Calculated properties

formula, symmetry, method, remark, formation energy per atom [eV/atom]
L21 GaNi2Ta, -, SevenNet-l3i5 (machine-learned potential), -, -0.36
Cu2VSe4, P-42m, r²SCAN+D3(BJ), -, -0.44
BeZn2TeSe2, Cm, PET-OMAD-S+D3(BJ) (machine-learned potential), -, -0.50
monoclinic CrS5SeTa2, "Cm, no. 8", PET-OMat-S (machine-learned potential), doubtful: it includes the strain energy of another functional's geometry, -0.87
triclinic GeMg3SiY2, "P-1, no. 2", r²SCAN-L, doubtful: it includes the strain energy of another functional's geometry, -0.48
Li4HfTi3Rh4Pb4, P-43m, DFT (r2SCAN), -, -0.51
orthorhombic Ir2O8RuTi, "Imm2, no. 44", DFT (r2SCAN), -, -1.55
hexagonal Al3CuSi2Y3, "P-62m, no. 189", MS-B86bl, doubtful: it includes the strain energy of another functional's geometry, -0.65
monoclinic FeNbO6Sr2, "P2_1/c, no. 14", DFT (r2SCAN), not the ground state, -2.87
monoclinic AlBa2Zn2, "C2/m, no. 12", optB88-vdW, doubtful: it includes the strain energy of another functional's geometry, -0.26
Hg2Mg3STe2Se2, Pm, DFT (LDA), doubtful: it includes the strain energy of another functional's geometry, -0.70
rhombohedral AgNi3PdSn, "R3m, no. 160", PET-OMat-S (machine-learned potential), -, 0.00
Pb2SnTeSe2, Cm, DFT (PBEsol), -, -0.44
monoclinic GaIn5P6, "C2, no. 5", DFT (LDA), doubtful: it includes the strain energy of another functional's geometry, -0.23
monoclinic Be2Hg9MgS6Te6, "Cm, no. 8", DFT (r2SCAN), -, -0.34
orthorhombic Ge2La3Ni2, "Immm, no. 71", PET-OMat-S (machine-learned potential), -, -0.66
tetragonal BiGaIn6, "P4/mmm, no. 123", GAM, doubtful: it includes the strain energy of another functional's geometry, 0.01
monoclinic Pt3Sn4, "C2/m, no. 12", MS-PBEl, doubtful: it includes the strain energy of another functional's geometry, -0.52
monoclinic Cd2MgTe8Zn5, "Cm, no. 8", optB88-vdW, doubtful: it includes the strain energy of another functional's geometry, -0.43
orthorhombic As4Ga4InSb, "Imm2, no. 44", r²SCAN+SOC, doubtful: it includes the strain energy of another functional's geometry, -0.37
trigonal Co4Fe3Pd3, "P3m1, no. 156", DFT (LDA), doubtful: it includes the strain energy of another functional's geometry, 0.18
tetragonal BaPd2Sn2, "P4/nmm, no. 129", r²SCAN+D3(BJ)-ATM, -, -0.77
trigonal Na9TaTe12V2, "P3m1, no. 156", DFT (PBEsol), -, -0.54
arsenopyrite-type RhP2, P21/c, SCAN+rVV10, doubtful: it includes the strain energy of another functional's geometry, -0.76